Simulation summary

[PBEsol] B4PAs2Sb [R3m], Si substituting for B (next to 4 As), 1 in 16: substitution energy E_sub = 1.60 eV
[PBEsol] Al3InAs2Sb2 [R3m], (11-20) facet, 8.5 Å thick: computed lowest direct band-gap energy E_dir = 1.195 eV
[PBEsol] Hf3VCN3 [Amm2]: density of states N(E) averaged over approximately EF ± 0.4 eV = 0.381 states/eV per atom, spin polarization near EF = 5.39 %, highest spin moment of any atom = 0.432 Bohr magnetons
[r2SCAN] Y3Rh4In7 [P-1], neutral Rh-on-In antisite (site 2 of 4), 28-atom cell: density of states N(E) averaged over approximately EF ± 0.4 eV = 0.547 states/eV per atom
[HSE06] Al9CoRuMo [P1], Mo_Al^{0} (site 3 of 5), 36-atom cell, μi = μi(pure element) (remark: doubtful: it includes the strain energy of another functional's geometry): energy of formation = 0.85 eV
[r2SCAN] Zn4Ag4Au5 [I4/m], (110) facet, 7.1 Å thick: average nearest-neighbor distance = 2.650 Å, slab thickness d between the centres of the outermost atoms = 6.318 Å, minimum atomic pair distance r_min = 2.592 Å
[PBEsol] Bi4Si3O12 [I-43d], Cd substituting for Bi, 1 in 8 (remark: doubtful: the moment doesn't fit the electron count, so bands are partly filled on this k-mesh): total spin magnetic moment of the cell = 0.835 Bohr magnetons, highest spin moment of any atom = 0.045 Bohr magnetons
[PET-MAD-S 1.6 (machine-learned potential)] LiTaIrAl [F-43m], (110) surface, 19.4 Å film: γ_surf = 1.94 J m⁻²
[PET-OMat-S (machine-learned potential)] AlFe2 [I4/mmm]: E_f = -0.24 eV/atom
[HSE06] Al5In2P4Sb3 [Cm], P_Sb^{0} (next to 3 Al and 1 In), 70-atom cell, μi = μi(pure element) (remark: doubtful: it includes the strain energy of another functional's geometry): energy of formation = -0.69 eV
[PET-OMAD-S (machine-learned potential)] Pb2Ge8Se3STe6 [Cm]: E_f = -0.20 eV/atom
[TM] Sr5Mg [P-62m]: density of states N(E) averaged over approximately EF ± 0.2 eV = 1.113 states/eV per atom
[HSE06] La6Sn3O2 [I4/mmm], (101) surface, 9.5 Å film: density of states N(E) averaged over approximately EF ± 0.2 eV = 0.585 states/eV per atom
[r2SCAN+D3(BJ)-ATM] Zn3Hg2Se3Te2 [Cm], (010) facet, 8.5 Å thick: conduction band minimum below the vacuum level = 4.06 eV
[optB88-vdW] Ti5NbCo4 [P4/mmm], (110) surface, 4.2 Å film (remark: doubtful: it includes the strain energy of another functional's geometry): γ_surf = 2.07 J m⁻²
[r2SCAN] LaTi2Rh2 [I4/mmm]: a = 4.301 Å, c = 10.78 Å, ρ = 7.338 g/cc, average nearest-neighbor distance = 2.687 Å, minimum atomic pair distance r_min = 2.525 Å
[v2-sregTM] Al5Rh6Hf [C2/m], Vac_Al^{0} (site 2 of 3), supercell of 36 atoms: density of states N(E) averaged over approximately EF ± 0.4 eV = 0.293 states/eV per atom
[r2SCAN] VTiNb2O8 [Cmmm]: net magnetic moment μ = 0.24 Bohr magnetons per atom
[r2SCAN] Ga3FeMg2 [Cmcm], (010) facet, 8.5 Å thick: net magnetic moment μ = 0.41 Bohr magnetons per atom
[r2SCAN+rVV10] infinite-layer SrCuO2 [P4/mmm], Fe substituting for Cu, 1 in 8 (remark: doubtful: the cells may be in different spin or electronic states, so their differences needn't come from the stated change): density of states N(E) averaged over approximately EF ± 0.4 eV = 0.084 states/eV per atom
[r2SCAN] vysotskite (PdS) [P42/m]: E_f = -0.48 eV/atom [measured: formation enthalpy -75 kJ/mol]
[HSE06] cubic perovskite SrSiO3, S_O, 1-in-24 replacement: substitution energy E_sub = 5.33 eV
[r2SCAN] AlGaNbTi [Pmmm], Zr_Ti, 1-in-8 replacement: a = 3.932 Å, cell parameter along the b axis = 4.032 Å, c = 4.090 Å, doped-site bond distance d_avg, averaged over the 12 nearest neighbours = 2.889 Å, per-atom volume change ΔV/V0 = 1.303 %
[r2SCAN] SiSn [Fmmm], (001) facet, hydrogen-terminated film, 11.0 Å thick: conduction band minimum below the vacuum level = 4.02 eV